At the DFT-r2SCAN level, a Hf vacancy in m-HfO2 (total spin moment of 0 μB in the -2 charge state and 1 μB in the -3 charge state, with a metastable structure in the -3 charge state) (remark: one charge is never the lowest (negative U); from an extrapolated curve; such values missed their lab check) shows a Franck–Condon energy EFC in final charge state -2, from the ground-state geometry of initial charge state -3 of 1.99 eV and a Franck–Condon energy EFC in final charge state -3, from the ground-state geometry of initial charge state -2 of 4.15 eV.